Simulation summary

CuPd2Zr (I4/mmm)
functional: DFT-LDA
computed electronic band gap: 0.00 eV

Cs2GaCl5 (I4mm), on the lattice of Cs2InCl5
functional: DD-r2SCANH
computed electronic band gap: 7.31 eV

Ti2N (P-3m1), +3.6% shear strain between [11-20] and [1-100]
functional: HSE03
computed electronic band gap: 0.00 eV

Tl2O (P-3m1)
functional: rev-vdW-DF2
computed electronic band gap: 0.51 eV

CuNi3Mn2 (P4/mmm)
functional: GGA-PBEsol
computed electronic band gap: 0.00 eV

scheelite-type HfSiO4 (I41/a)
functional: LAK
computed electronic band gap: 5.60 eV
observed: HfSiO4 (amorphous): band gap 6.0 eV

AlPd2La (R-3m)
functional: HISS
computed electronic band gap: 0.00 eV

ZnCsAs (P-6m2), on the lattice of CsZnP
functional: HSE
computed electronic band gap: 1.21 eV